PtNiCu [P3m1]; EAM (force field); elastic constant C44 47.09 GPa; Poisson's ratio (Hill) 0.359; longitudinal wave velocity of the polycrystalline aggregate 4.032 km s⁻¹; polycrystalline shear wave velocity 1.890 km s⁻¹; Debye temperature from elastic wave velocities 274.8 K
zinc metasilicate (ZnSiO3) [Cm]; DFT-PBEsol; unit-cell parameter a 11.96 angstrom; cell length b 2.805 angstrom; length of lattice vector c 6.197 angstrom; crystallographic density D_x 4.731 g/cm^3; average distance from each atom to its closest neighbor 1.739 angstrom; interaxial angle β in the conventional cell 107.3 °; vs measured: ZnSiO3 (ilmenite, R-3): density 5.253 g/cm³ (X-ray density, powder X-ray diffraction)
CuZnBiS4 [I-4], at 0.5 GPa; DFT-r2SCAN; unit-cell parameter a 5.331 angstrom; length of lattice vector c 11.05 angstrom; crystallographic density D_x 4.930 g/cm^3; average distance from each atom to its closest neighbor 2.318 angstrom; average Cu-site bond length (4 nearest neighbors) 2.271 angstrom
BST50 (BaSrTi2O6) [Cm]; DFT-PBEsol; unit-cell parameter a 7.950 angstrom; cell length b 7.855 angstrom; length of lattice vector c 3.934 angstrom; crystallographic density D_x 5.633 g/cm^3; average distance from each atom to its closest neighbor 2.064 angstrom; interaxial angle β in the conventional cell 90.12 °
Mo2SSe3 [Imm2], +2% equibiaxial strain in (010); GFN1-xTB (tight binding) (remark: doubtful: it relaxed to a cell whose proportions differ from the given one's by over 8%); hole eff. mass (directional harmonic avg.) 1.284 m0; strain energy per atom 7.579 meV/atom; average in-plane stress (σ_xx + σ_yy)/2 (tensile > 0) 3.013 GPa
GeSi2N4 [Pm], +0.75% equibiaxial strain in (100); DFT-PBE; unit-cell parameter a 7.772 angstrom; cell length b 3.010 angstrom; length of lattice vector c 7.878 angstrom; crystallographic density D_x 3.847 g/cm^3; average distance from each atom to its closest neighbor 1.762 angstrom; distance from germanium to the closest atom in its first coordination shell 1.826 angstrom
TiNbO4 [Pmma], -2.25% strain applied along the [010] axis; DFT-r2SCAN; strain energy per atom 1.478 meV/atom; axial stress under uniaxial loading (tensile positive) -1.187 GPa
PbHgSe2 [R3m]; rev-vdW-DF2; volume per atom 31 Å³/atom
Ti6AlSiC4 [P-6m2], -2.25% equibiaxial strain in (0001); DFT-PBEsol; DOS near E_F (about ±0.4 eV) 0.324 states/eV per atom; average in-plane stress (σ_xx + σ_yy)/2 (tensile > 0) -10.05 GPa
LaAgTi2O6 [P4/mmm], +1.2% equibiaxial strain in (001); DFT-r2SCAN; theoretical min. direct gap 2.504 eV
In3GaTe4 [I422]; DFT-PBE; unit-cell parameter a 8.452 angstrom; length of lattice vector c 7.172 angstrom; crystallographic density D_x 5.994 g/cm^3; average distance from each atom to its closest neighbor 3.031 angstrom; distance from indium to the closest atom in its first coordination shell 2.851 angstrom; maximum distance from In to its first-shell neighbors 3.586 angstrom
HfNb2Si6 [C222]; DFT-r2SCAN; E_form -0.5 eV/atom
calcium acetylide-I; HSE06@PBE; theoretical bandgap energy 2.6 eV
Ba2ZrTiO6 [P4mm], -1% biaxial strain in the (110) plane; PET-OMAD-S (machine-learned potential); strain energy per atom 2.451 meV/atom; average in-plane stress (σ_xx + σ_yy)/2 (tensile > 0) -2.903 GPa
HZO (HfZrO4) [I-4m2]; DFT-PBE; static k value 15; vs measured: Hf0.5Zr0.5O2 (alloy): static permittivity 61 (10 nm film, 1 kHz, zero bias, oxygen-deficient (0.1 s ozone dose), mixed orthorhombic/tetragonal, small-signal capacitance)
rutile TiO2 [P42/mnm], +0.75% biaxial strain in the (001) plane; DFT-r2SCAN; hole eff. mass (directional harmonic avg.) 3.146 m0; strain energy per atom 1.378 meV/atom; average in-plane stress (σ_xx + σ_yy)/2 (tensile > 0) 2.791 GPa; vs measured: unstrained TiO2 (anatase, I41/amd): hole mass 0.8 m_e